DFT results

When BaLaTiO4 (P4/nmm) (double counting: following, kelvin: 600) is calculated with PBEsol+DMFT at 600 K, paramagnetic, the DMFT gap in the paramagnetic phase is 0.0 eV, the DMFT mass renormalization is 2.5, the linear specific-heat coefficient γ (DMFT, per f.u.) is 25.6 mJ/(mol K²), the largest long-lived local moment of the paramagnet along a single axis from dynamical mean-field theory is 0.6 μB and the maximum DMFT instantaneous local moment √⟨m_z²⟩ is 1.32 μB.
We ran PBE on Lu2InH (lutetium indium hydride) (I-4m2, #119) and found that its theoretical energy gap is 0.0 eV.
When nevskite (BiSe) (P-3m1) is calculated with r2SCAN+rVV10, the net spin moment is 0.0 μB per atom.
When K3HoO3 (potassium holmium oxide) (C2/m, #12) is calculated with HSE06 (remark: 4f levels left out), the theoretical E_g (direct) is 3.68 eV.